Formula  Space group  System  Theory  Remark  Result
monoclinic HZO  Pc, No. 7  hafnium monovacancy (VHf), polar orthorhombic phase, Hf and Zr in alternate (001) planes, charge -3, spin 1/2, about C1 symmetry, nucleus: Hf with 7 O at 2.02 to 2.24 Å, 2.11 Å from the atom with the most spin  HSE06 hybrid DFT  this charge is never the stable one  site spin magnetisation (Voronoi-cell integration) -0.012 electrons; PAW-sphere s spin population of the atom -0.001 electrons; d-projected spin magnetization within the atom's PAW sphere -0.012 electrons
the Si vacancy on Lu-terminated CrB-type LuSi(010)  -  ideal cut, lowest-energy termination  RPBE + transition-state theory with r²SCAN vibrations  the same calculation in r2SCAN missed its lab check on pure metals' adatoms; uses lower magnetic states in which it wasn't relaxed; this ideal face wouldn't be stable in equilibrium  log₁₀(D∥ / cm² s⁻¹) of the defect at 300 °C, parallel to [001] -21.8; decimal logarithm of the thickness-weighted surface mass diffusivity δD in cm³/s at 100 °C, [001] direction, in the stoichiometric crystal -59.6; decimal logarithm of the thickness-weighted surface mass diffusivity δD in cm³/s at 300 °C, [001] direction, in the stoichiometric crystal -41.4; decimal logarithm of the thickness-weighted surface mass diffusivity δD in cm³/s at 400 °C, [001] direction, in the stoichiometric crystal -36.3
zinc-blende SiGe  F-43m, No. 216  carbon-vacancy pair (CSi–VSi), an ordered alloy, charge -1, spin 1/2, about Cs symmetry, nucleus: Si with 4 Ge at 2.40 to 2.45 Å, 4.33 Å from the atom with the most spin, mean of 2 alike  r²SCAN on HSE06 geometries  the ground state is unsure; may be spin-contaminated; the isotropic part lacks core polarization  isotropic ²⁹Si hyperfine parameter A_iso -26.9 MHz; ²⁹Si anisotropic HFCC A_aniso (A∥ = A_iso + 2A_aniso) -4.06 MHz
clean (110) surface of tungsten  -  reaction [C2H6N]* + Ru(EtCp)2 → EtCp* + [C2H6N]Ru(EtCp) (Ru(EtCp)2 = bis(ethylcyclopentadienyl)ruthenium) at a full inhibitor layer of bis(dimethylamino)dimethylsilane (bound by SiMe2(NMe2)2 → SiC4H12N* + C2H6N*; 1.3 per nm²), 1.48 nm² cell, gas at 10 Pa  transition-state theory on optB88-vdW//r²SCAN+rVV10  not checked against measurements; from a constrained structure, not a true saddle; the final products' energy is unknown; with estimated vibrations  log10 of the net rate per site in s⁻¹ at 150 °C, for this reaction in the absence of competing ones -45.4; log10 of the net rate per site in s⁻¹ at 250 °C, for this reaction in the absence of competing ones -37.1; log10 of the net rate per site in s⁻¹ at 350 °C, for this reaction in the absence of competing ones -31.4
polar orthorhombic (Pca21) HfO2 with Mg on 3.12% of the cation sites and compensating vacancies on 1.56% of the O sites  -  (001) film at +3% biaxial strain, one quasi-random Hf31MgO63 cell, uniform polarization reversal through the tetragonal structure  DFT-LDA  not checked against measurements; the tetragonal structure is no minimum here, so the path may pass by others  energy of the polarization-reversed state with respect to the starting state, for a fixed dopant arrangement 8.0 meV per formula unit; ½ΔP on switching, c-axis component 43.3 μC/cm²
PtAl  P213  free-standing 1.13 nm thick (111) film, 16 atomic layers, unlike faces with the top one Pt-terminated and cut 0.87 Å above the next Al layer  r2SCAN meta-GGA  -  separation of atomic planes 1 and 2 from the top after relaxation 0.597 Å; separation of atomic planes 2 and 3 from the top after relaxation 0.808 Å; separation of atomic planes 3 and 4 from the top after relaxation 0.978 Å
NaCl-type tin arsenide  -  -  DFT (PBEsol)  not checked against measurements  AFS (sum of spin-up and spin-down) 32.8 Å⁻²; ⟨vF⟩ 15.0 ×10⁵ m/s; N(EF) 0.318 states/(eV atom)
Mg–Al pair (neutral atoms, isolated)  -  lowest electronic state found, head-on collision, by centre-of-mass energy  scalar-relativistic LDA  not checked against measurements  minimum interatomic separation R_min in a collision at 1000 eV 0.3549 Å; minimum interatomic separation R_min in a collision at 3000 eV 0.2183 Å
AlN(0001) with a mixed 3:1 NH2:NH3 termination, one group on every top Al atom  -  reaction Mo(PhEt)2 → Mo(PhEt)* + PhEt (Mo(PhEt)2 = bis(ethylbenzene)molybdenum), 1.00 nm² cell  optB88-vdW//r²SCAN+rVV10  r2SCAN+rVV10 missed its lab check on barriers; a lower path may exist; from a constrained structure, not a true saddle; the polar slab has an unscreened field  ΔE‡ (from the adsorbed state) 1.44 eV
Cl impurity at a Σ19 [1-10](331) symmetric tilt GB in fcc Cu  -  substituting for Cu 2.3 Å from the boundary plane, one solute atom per 1.11 nm²  r2SCAN meta-GGA  this method missed its lab check  E_seg relative to a substitutional site in bulk Cu (negative if bound) -0.38 eV
gas-phase dissociative electron attachment e⁻ + AlCl(SMe) → Al(SMe)⁻ + Cl  -  -  r²SCAN-D4//ωB97X-D3(BJ)  not checked against measurements  thermochemical reaction threshold ΔE(0 K) 3.10 eV
bare TiN(100) versus amorphous SiO2 with 4.1 OH per nm²  -  initial uptake of (benzene)(1,3-cyclohexadiene)ruthenium with no inhibitor, precursor at 10 Pa  transition-state theory on r²SCAN+rVV10 (no better than guessing on published processes)  this method missed its lab check on sticking probabilities; first steps on ideal surfaces, not a film's selectivity; one patch of a glass that a learned potential made; the limits are for a further step that takes 1 s or no time; the slab has a lower form; this approach missed its lab check on selectivity; uptake on SiO2 may be too low; uptake on TiN(100) may be too high  lower bound on log₁₀(r_TiN(100)/r_SiO2) at 150 °C 1.6; lower bound on log₁₀(r_TiN(100)/r_SiO2) at 250 °C 2.3; lower bound on log₁₀(r_TiN(100)/r_SiO2) at 350 °C 2.8; upper limit of lg(R_TiN(100)/R_SiO2) at T = 150 °C 4.2; upper limit of lg(R_TiN(100)/R_SiO2) at T = 250 °C 7.1; upper limit of lg(R_TiN(100)/R_SiO2) at T = 350 °C 9.0